rev-vdW-DF2 gives NbFeO$_2$Se$_2$ (P2/m) (treated as non-magnetic) (remark: doubtful) a N(E) within ~0.4 eV of E$_F$ of 0.702 states/eV per atom.